{"compound": "NbWNi2Ge2", "space_group": "Pmn21", "method": "r2SCAN-L", "remark": "doubtful: it includes the strain energy of another functional's geometry", "alloy formation enthalpy from the Pnma parent compounds NbNiGe and WNiGe [meV/atom]": -11.93}